Simulation summary

LDA predicts that C7H7NO2Se4 in P21/c, no. 14 has a calculated lowest direct band-gap energy E_dir of 1.325 eV.
B3LYP predicts that Mg2WMoN4 in P-6m2, no. 187 has a calculated lowest direct band-gap energy E_dir of 2.698 eV.
revPBE0 predicts that Mg8SSe7 in P3m1, no. 156 ((0001) in-plane biaxial strain of -1.5%) has a calculated lowest direct band-gap energy E_dir of 4.526 eV.
DD-r2SCANH predicts that CdS in P42/mnm, no. 136 has a calculated lowest direct band-gap energy E_dir of 2.678 eV. When CdS (wurtzite, P63mc) is measured, the band gap is 2.42 eV (at Γ).
HSE06+D3(BJ) predicts that Ga5Al3Se7S in P3m1, no. 156 (sheared by +3% between the [11-20] and [0001] axes) has a calculated lowest direct band-gap energy E_dir of 1.764 eV.
HSE06 gives La2Si2O7 in C2/m (on the lattice of Gd2Si2O7) a calculated lowest direct band-gap energy E_dir of 6.677 eV.
CAM-B3LYP predicts that stannite Ag2ZnSiSe4 in I-42m, no. 121 has a calculated lowest direct band-gap energy E_dir of 4.016 eV.
TASK predicts that B7N3P3As in Imm2, no. 44 (at a pressure of 12 GPa) has a calculated lowest direct band-gap energy E_dir of 0.403 eV.
PBEsol gives Mg2Pb3S3Se2 in Imm2, no. 44 (+2% equibiaxial strain in (001), other strain components zero) a calculated lowest direct band-gap energy E_dir of 0.911 eV.
HSE06+D3 predicts that C6H9NO4S in P21/c, no. 14 has a calculated lowest direct band-gap energy E_dir of 4.939 eV.
HSE06@PBE gives GeO in I4/m a calculated lowest direct band-gap energy E_dir of 2.424 eV.
DSH predicts that AlBN2 in R3m has a calculated lowest direct band-gap energy E_dir of 6.141 eV.